| formula | case | functional | remark | result |
|---|---|---|---|---|
| the gas-phase ligand exchange Rh(EtCp)(chd) + AlCl3 → Rh(chd)Cl + Al(EtCp)Cl2 | chd: 1,3-cyclohexadiene | PW6B95-D3(BJ)//ωB97X-D3(BJ) | not checked against measurements | transition-state enthalpy at 298 K (relative to the separated reactants, singlet path, step 1 of 2) -22.9 kJ/mol |
| H loss from cyclo[C(CH2CH2)CHCHCHCH]* to the surface, giving cyclo[C(CHCH2)CHCHCHCH]* + H*, on Al/Ru-terminated RuAl(110) | - | optB88-vdW//rev-vdW-DF2 | not checked against measurements | reaction energy (each species adsorbed separately) -0.59 eV |